{"compound": "Pt2SnS2Se4", "space_group": "P3m1", "system": "under uniaxial strain of +1.2% in the [1-100] direction", "method": "r²SCAN+D3(BJ)", "computed E_gap [eV]": 0.00}
{"compound": "Co3Sr", "space_group": "R-3m", "system": "constrained to the SrCu3 lattice", "method": "HSE06", "computed E_gap [eV]": 0.00}